- TiNbSi4 (I4/mmm), on the lattice of ScNbSi4: PBEsol average nearest-neighbor distance 2.588 Å, average Ti-site bond length (8 nearest neighbors) 2.677 Å
- vacancy-ordered double perovskite cesium hexachlorostannate (Fm-3m), -3% biaxial strain in the (110) plane, other dimensions held: PBE average nearest-neighbor distance 2.745 Å, shortest Cs–neighbor distance in the first coordination shell 3.694 Å, largest Cs–ligand distance in the first coordination shell 3.806 Å
- YOCl, sheet, on the lattice of BiOCl: PBEsol average nearest-neighbor distance 2.505 Å, distance between the outermost atomic planes 5.118 Å, average Y-site bond length (4 nearest neighbors) 2.218 Å
- ZrSnSe3Te, sheet: PBEsol average nearest-neighbor distance 2.691 Å, distance between the outermost atomic planes 3.474 Å, unit-cell parameter a 3.737 Å, b 6.827 Å, average Sn-site bond length (6 nearest neighbors) 2.784 Å
- Mg2SnBr6, atomically thin sheet, +0.8% biaxial strain in its plane: PBEsol average nearest-neighbor distance 2.709 Å, distance between the outermost atomic planes 3.239 Å, shortest Sn–neighbor distance in the first coordination shell 2.956 Å, largest Sn–ligand distance in the first coordination shell 2.975 Å
- TiCrCo2Sb2 (R3m), +1.5% uniaxial strain along [11-20], other dimensions held: PBEsol average nearest-neighbor distance 2.478 Å, shortest Cr–neighbor distance in the first coordination shell 2.474 Å, largest Cr–ligand distance in the first coordination shell 2.551 Å
- MoS2, sheet, +2% biaxial strain in its plane: PBE average nearest-neighbor distance 2.429 Å, distance between the outermost atomic planes 3.430 Å, shortest Mo–neighbor distance in the first coordination shell 2.398 Å, largest Mo–ligand distance in the first coordination shell 2.813 Å
- VTiNbO6 (Cm), +3% biaxial strain in the (001) plane, other dimensions held: PBE average nearest-neighbor distance 1.948 Å, shortest O–neighbor distance in the first coordination shell 1.853 Å, largest O–ligand distance in the first coordination shell 2.249 Å
- ordered Ta0.6Nb0.4C (C2/m), +2% biaxial strain in the (001) plane, other dimensions held: PBEsol average nearest-neighbor distance 2.225 Å, shortest Ta–neighbor distance in the first coordination shell 2.215 Å, largest Ta–ligand distance in the first coordination shell 2.263 Å
- ordered W0.25Mo0.75S2 (Imm2), -1.5% biaxial strain in the (010) plane, other dimensions held: PBE+D3(BJ) average nearest-neighbor distance 2.391 Å, shortest Mo–neighbor distance in the first coordination shell 2.389 Å, largest Mo–ligand distance in the first coordination shell 2.395 Å
- AgBiO2 (P4mm), on the lattice of AuBiO2: PBE+D3(BJ) average nearest-neighbor distance 2.287 Å, average Ag-site bond length (4 nearest neighbors) 2.339 Å
- MoReSe4 (P-6m2), on the lattice of MoReS4: rev-vdW-DF2 average nearest-neighbor distance 2.510 Å, average Se-site bond length (3 nearest neighbors) 2.510 Å
- β-germanium nitride, +1.5% biaxial strain in the (0001) plane, other dimensions held: PBEsol average nearest-neighbor distance 1.853 Å, shortest N–neighbor distance in the first coordination shell 1.852 Å, largest N–ligand distance in the first coordination shell 1.870 Å
- ScInO3 (R3c), +1% biaxial strain in the (10-10) plane, other dimensions held: PBEsol average nearest-neighbor distance 2.083 Å, shortest In–neighbor distance in the first coordination shell 2.138 Å, largest In–ligand distance in the first coordination shell 2.286 Å
- Cd2ZnTe3 (I-4m2), -3% uniaxial strain along [001], other dimensions held: PBEsol average nearest-neighbor distance 2.701 Å, shortest Cd–neighbor distance in the first coordination shell 2.768 Å, largest Cd–ligand distance in the first coordination shell 2.773 Å
- Hf3TiO8 (P2/m), +1% biaxial strain in the (100) plane, other dimensions held: PBE average nearest-neighbor distance 2.060 Å, shortest Ti–neighbor distance in the first coordination shell 1.981 Å, largest Ti–ligand distance in the first coordination shell 2.045 Å
- InGaSSe, sheet, +1% biaxial strain in its plane: r2SCAN average nearest-neighbor distance 2.460 Å, distance between the outermost atomic planes 5.129 Å, shortest S–neighbor distance in the first coordination shell 2.364 Å, largest S–ligand distance in the first coordination shell 2.570 Å
- LiAlFe4Se8 (F-43m), on the lattice of LiAlCo4Se8: PBEsol average nearest-neighbor distance 2.370 Å, average Fe-site bond length (6 nearest neighbors) 2.392 Å
- Co2PtNiSi4 (Pm), +2.4% uniaxial strain along [010], other dimensions held: r2SCAN average nearest-neighbor distance 2.291 Å, shortest Ni–neighbor distance in the first coordination shell 2.335 Å, largest Ni–ligand distance in the first coordination shell 2.855 Å
- ordered InP0.75As0.25 (R-3m), -2.4% biaxial strain in the (10-10) plane, other dimensions held: PBEsol average nearest-neighbor distance 2.683 Å, shortest P–neighbor distance in the first coordination shell 2.666 Å, largest P–ligand distance in the first coordination shell 2.745 Å
- MnNF (Pmn21), +2% uniaxial strain along [001], other dimensions held: PBEsol average nearest-neighbor distance 1.849 Å, shortest F–neighbor distance in the first coordination shell 1.954 Å, largest F–ligand distance in the first coordination shell 2.183 Å
- CdZnGeO4 (Imma), on the lattice of CdZnSnO4: PBEsol average nearest-neighbor distance 1.953 Å, average Ge-site bond length (4 nearest neighbors) 1.836 Å
- ScNbSi (Fmmm), +2.25% shear strain between [001] and [010]: r2SCAN average nearest-neighbor distance 2.680 Å, shortest Nb–neighbor distance in the first coordination shell 2.694 Å, largest Nb–ligand distance in the first coordination shell 3.559 Å
- Cr3AlB4 (Pmmm), +3% uniaxial strain along [010], other dimensions held: PBEsol average nearest-neighbor distance 1.962 Å, shortest B–neighbor distance in the first coordination shell 1.738 Å, largest B–ligand distance in the first coordination shell 1.759 Å
- YTaO4 (yttrium tantalate) (P21), +1.12% shear strain between [001] and [010]: PBEsol average nearest-neighbor distance 2.036 Å, shortest Ta–neighbor distance in the first coordination shell 1.969 Å, largest Ta–ligand distance in the first coordination shell 2.160 Å
- W3MoGeSi7 (Pm), -3% biaxial strain in the (010) plane, other dimensions held: r2SCAN average nearest-neighbor distance 2.521 Å, shortest Ge–neighbor distance in the first coordination shell 2.549 Å, largest Ge–ligand distance in the first coordination shell 2.623 Å
- Sn2GeSi (Pm), +1.2% shear strain between [010] and [100]: PBE average nearest-neighbor distance 2.549 Å, shortest Sn–neighbor distance in the first coordination shell 2.616 Å, largest Sn–ligand distance in the first coordination shell 2.893 Å
- n = 2 Ruddlesden–Popper Sr3Ti2O7, +2% biaxial strain in the (001) plane, other dimensions held: PBE average nearest-neighbor distance 2.143 Å, shortest O–neighbor distance in the first coordination shell 1.953 Å, largest O–ligand distance in the first coordination shell 2.007 Å
- ordered Ta1.5Nb0.5TiC3 (Pm), +2.25% biaxial strain in the (001) plane, other dimensions held: PBE average nearest-neighbor distance 2.225 Å, shortest Nb–neighbor distance in the first coordination shell 2.223 Å, largest Nb–ligand distance in the first coordination shell 2.310 Å
- Nb3Br8 (R-3m), +2% biaxial strain in the (0001) plane, other dimensions held: PBE+D3(BJ) average nearest-neighbor distance 2.633 Å, shortest Nb–neighbor distance in the first coordination shell 2.567 Å, largest Nb–ligand distance in the first coordination shell 2.898 Å
- ordered Sr0.5Ca0.5TiO3 (Cmmm), +2% biaxial strain in the (001) plane, other dimensions held: r2SCAN average nearest-neighbor distance 2.093 Å, shortest O–neighbor distance in the first coordination shell 1.955 Å, largest O–ligand distance in the first coordination shell 1.995 Å
- PbNbO3 (Pm-3m), on the lattice of BaNbO3: PBE average nearest-neighbor distance 2.231 Å, average Pb-site bond length (12 nearest neighbors) 2.914 Å